DFT results

r²SCAN gives the (001) surface of LaCoGe (P4/nmm) a surface energy σ of 0.43 J/m^2. r²SCAN+rVV10 predicts that a (001) slab of K1 La1 S4 (#125) has a surface energy σ of 0.48 J/m^2. r²SCAN gives a (10-10) slab of Mg17 Pb1 S18 Se18 Zn18 (#156) a surface energy σ of 0.43 J/m^2. r²SCAN+rVV10 gives a (102) slab of Bi1 Ga2 P1 (#122) a surface energy σ of 0.70 J/m^2. r²SCAN predicts that a (013) slab of Al3 C1 Ge1 N3 (#6) (remark: may be polar) has a surface energy σ of 2.37 J/m^2. r²SCAN gives a (02-3) slab of Bi1 Ge8 Mg16 P31 Sn8 (#1) a surface energy σ of 0.81 J/m^2. r²SCAN predicts that a (011) slab of K4 P3 (#63) (remark: perhaps lowered by a distortion) has a surface energy σ of 0.33 J/m^2. r²SCAN gives a (100) slab of N2 Na1 Ta1 (#13) a surface energy σ of 1.13 J/m^2. r²SCAN+rVV10 gives a (20-21) slab of Ag1 Cu1 Ga2 O4 (#187) (remark: may be polar) a surface energy σ of 1.29 J/m^2. r²SCAN+rVV10 predicts that a (311) slab of Sb1 Tc2 Ti1 (#225) has a surface energy σ of 2.35 J/m^2. r²SCAN predicts that a (101) slab of chalcopyrite Ga0.5Al0.5As (#122) has a surface energy σ of 1.05 J/m^2. r²SCAN predicts that a (101) slab of Al1 Ga1 Mg1 S4 (#82) (remark: may be polar) has a surface energy σ of 0.61 J/m^2.